Within PET-OMat-S (machine-learned potential), YAlS3 (space group P63/mmc) (at 2.5 gigapascals) is found to have an enthalpy relative to the Pm-3m structure of -361.8 meV/atom.

Within PBEsol, rhombohedral BaTiO3 (at 4 gigapascals) (remark: doubtful: it includes the strain energy of another functional's geometry) is found to have an enthalpy relative to the Pm-3m structure of 1.10 meV/atom.

Within PET-MAD-S 1.6 (machine-learned potential), bcc Sn (space group Im-3m) (at 0.5 gigapascals) is found to have an enthalpy relative to the Pm-3m structure of 89.15 meV/atom.